Simulation summary

isolated system of one neutral cadmium atom and one neutral barium atom, unrestricted formalism, lowest electronic state obtained / scalar-relativistic r2SCAN / excess of α over β electrons at an interatomic distance of 0.35 Å 2 / excess of α over β electrons at an interatomic distance of 0.4 Å 2 / excess of α over β electrons at an interatomic distance of 0.45 Å 2 / excess of α over β electrons at an interatomic distance of 0.5 Å 2 / excess of α over β electrons at an interatomic distance of 0.7 Å 0.00 / excess of α over β electrons at an interatomic distance of 0.8 Å 4
isolated system of one neutral argon atom and one neutral barium atom, unrestricted formalism, lowest electronic state obtained / scalar-relativistic Hartree-Fock (remark: unlike r2SCAN's) / excess of α over β electrons at an interatomic distance of 1.3 Å 2 / excess of α over β electrons at an interatomic distance of 1.5 Å 0.00
an isolated pair of neutral Mg and In atoms, lowest electronic state found, spin-unrestricted / scalar-relativistic Hartree-Fock (remark: unlike r2SCAN's) / excess of α over β electrons at an interatomic distance of 2 Å 3
isolated system of one neutral silver atom and one neutral cadmium atom, unrestricted formalism, lowest electronic state obtained / scalar-relativistic PBE0 (remark: unlike r2SCAN's) / excess of α over β electrons at an interatomic distance of 0.45 Å 1
isolated system of one neutral helium atom and one neutral iridium atom, unrestricted formalism, lowest electronic state obtained / scalar-relativistic r2SCAN / excess of α over β electrons at an interatomic distance of 0.1 Å 1 / excess of α over β electrons at an interatomic distance of 0.125 Å 1 / excess of α over β electrons at an interatomic distance of 0.15 Å 1 / excess of α over β electrons at an interatomic distance of 0.2 Å 1 / excess of α over β electrons at an interatomic distance of 0.25 Å 1 / excess of α over β electrons at an interatomic distance of 0.3 Å 1
an isolated pair of neutral H and Al atoms, lowest electronic state found, spin-unrestricted / scalar-relativistic Hartree-Fock (remark: unlike r2SCAN's) / excess of α over β electrons at an interatomic distance of 0.6 Å 2
isolated system of one neutral germanium atom and one neutral lanthanum atom, unrestricted formalism, lowest electronic state obtained / scalar-relativistic r2SCAN / excess of α over β electrons at an interatomic distance of 0.7 Å 5 / excess of α over β electrons at an interatomic distance of 0.8 Å 1 / excess of α over β electrons at an interatomic distance of 0.9 Å 1 / excess of α over β electrons at an interatomic distance of 1 Å 1 / excess of α over β electrons at an interatomic distance of 1.1 Å 1 / excess of α over β electrons at an interatomic distance of 1.2 Å 1
isolated system of one neutral oxygen atom and one neutral calcium atom, unrestricted formalism, lowest electronic state obtained / scalar-relativistic PBE0 (remark: unlike r2SCAN's) / excess of α over β electrons at an interatomic distance of 0.4 Å 2 / excess of α over β electrons at an interatomic distance of 0.45 Å 2
isolated system of one neutral gallium atom and one neutral tantalum atom, unrestricted formalism, lowest electronic state obtained / scalar-relativistic ωB97M-V (remark: unlike r2SCAN's) / excess of α over β electrons at an interatomic distance of 0.35 Å 0.00 / excess of α over β electrons at an interatomic distance of 1.6 Å 0.00 / excess of α over β electrons at an interatomic distance of 1.8 Å 0.00 / excess of α over β electrons at an interatomic distance of 2 Å 0.00 / excess of α over β electrons at an interatomic distance of 2.2 Å 4
an isolated pair of neutral F and K atoms, lowest electronic state found, spin-unrestricted / scalar-relativistic r2SCAN (remark: spin-contaminated, so the true ground state's may differ) / excess of α over β electrons at an interatomic distance of 0.4 Å 0.00
isolated system of one neutral technetium atom and one neutral bismuth atom, unrestricted formalism, lowest electronic state obtained / scalar-relativistic MP2 (remark: unlike r2SCAN's) / excess of α over β electrons at an interatomic distance of 2.2 Å 0.00 / excess of α over β electrons at an interatomic distance of 2.4 Å 0.00
an isolated pair of neutral Be and W atoms, lowest electronic state found, spin-unrestricted / scalar-relativistic r2SCAN / excess of α over β electrons at an interatomic distance of 2.2 Å 6
isolated system of one neutral nickel atom and one neutral antimony atom, unrestricted formalism, lowest electronic state obtained / scalar-relativistic r2SCAN / excess of α over β electrons at an interatomic distance of 1.3 Å 3 / excess of α over β electrons at an interatomic distance of 1.4 Å 3 / excess of α over β electrons at an interatomic distance of 1.5 Å 1 / excess of α over β electrons at an interatomic distance of 1.6 Å 1 / excess of α over β electrons at an interatomic distance of 1.8 Å 1 / excess of α over β electrons at an interatomic distance of 2 Å 1
isolated system of one neutral platinum atom and one neutral gold atom, unrestricted formalism, lowest electronic state obtained / scalar-relativistic r2SCAN / excess of α over β electrons at an interatomic distance of 2 Å 1 / excess of α over β electrons at an interatomic distance of 2.2 Å 1 / excess of α over β electrons at an interatomic distance of 2.4 Å 1
isolated system of one neutral krypton atom and one neutral hafnium atom, unrestricted formalism, lowest electronic state obtained / scalar-relativistic LDA (remark: unlike r2SCAN's) / excess of α over β electrons at an interatomic distance of 1.1 Å 0.00 / excess of α over β electrons at an interatomic distance of 1.2 Å 2 / excess of α over β electrons at an interatomic distance of 1.3 Å 2 / excess of α over β electrons at an interatomic distance of 1.4 Å 2 / excess of α over β electrons at an interatomic distance of 1.5 Å 2 / excess of α over β electrons at an interatomic distance of 1.6 Å 2
isolated system of one neutral xenon atom and one neutral tungsten atom, unrestricted formalism, lowest electronic state obtained / scalar-relativistic r2SCAN / excess of α over β electrons at an interatomic distance of 0.4 Å 0.00 / excess of α over β electrons at an interatomic distance of 0.5 Å 2 / excess of α over β electrons at an interatomic distance of 0.7 Å 2 / excess of α over β electrons at an interatomic distance of 0.8 Å 2 / excess of α over β electrons at an interatomic distance of 0.9 Å 2 / excess of α over β electrons at an interatomic distance of 1 Å 2
isolated system of one neutral molybdenum atom and one neutral cadmium atom, unrestricted formalism, lowest electronic state obtained / scalar-relativistic LDA (remark: unlike r2SCAN's) / excess of α over β electrons at an interatomic distance of 1.8 Å 4
isolated system of one neutral potassium atom and one neutral antimony atom, unrestricted formalism, lowest electronic state obtained / scalar-relativistic MP2 (remark: unlike r2SCAN's) / excess of α over β electrons at an interatomic distance of 0.25 Å 2
isolated system of one neutral rubidium atom and one neutral antimony atom, unrestricted formalism, lowest electronic state obtained / scalar-relativistic r2SCAN / excess of α over β electrons at an interatomic distance of 0.3 Å 4 / excess of α over β electrons at an interatomic distance of 0.35 Å 4 / excess of α over β electrons at an interatomic distance of 0.4 Å 2 / excess of α over β electrons at an interatomic distance of 0.45 Å 4 / excess of α over β electrons at an interatomic distance of 0.5 Å 4 / excess of α over β electrons at an interatomic distance of 0.6 Å 4
isolated system of one neutral calcium atom and one neutral cobalt atom, unrestricted formalism, lowest electronic state obtained / scalar-relativistic ωB97M-V (remark: unlike r2SCAN's) / excess of α over β electrons at an interatomic distance of 0.4 Å 1
isolated system of one neutral scandium atom and one neutral barium atom, unrestricted formalism, lowest electronic state obtained / scalar-relativistic r2SCAN / excess of α over β electrons at an interatomic distance of 1.3 Å 5 / excess of α over β electrons at an interatomic distance of 1.4 Å 5 / excess of α over β electrons at an interatomic distance of 1.5 Å 3 / excess of α over β electrons at an interatomic distance of 1.6 Å 3 / excess of α over β electrons at an interatomic distance of 1.8 Å 3 / excess of α over β electrons at an interatomic distance of 2 Å 3
isolated system of one neutral phosphorus atom and one neutral iron atom, unrestricted formalism, lowest electronic state obtained / scalar-relativistic LDA (remark: unlike r2SCAN's) / excess of α over β electrons at an interatomic distance of 1.2 Å 1 / excess of α over β electrons at an interatomic distance of 1.8 Å 1 / excess of α over β electrons at an interatomic distance of 2 Å 3
an isolated pair of neutral Li and Sr atoms, lowest electronic state found, spin-unrestricted / scalar-relativistic Hartree-Fock (remark: unlike r2SCAN's) / excess of α over β electrons at an interatomic distance of 1.6 Å 1
isolated system of two neutral ruthenium atoms, unrestricted formalism, lowest electronic state obtained / scalar-relativistic r2SCAN / excess of α over β electrons at an interatomic distance of 0.3 Å 0.00 / excess of α over β electrons at an interatomic distance of 0.35 Å 4 / excess of α over β electrons at an interatomic distance of 0.4 Å 0.00 / excess of α over β electrons at an interatomic distance of 0.5 Å 4 / excess of α over β electrons at an interatomic distance of 0.6 Å 6 / excess of α over β electrons at an interatomic distance of 0.7 Å 6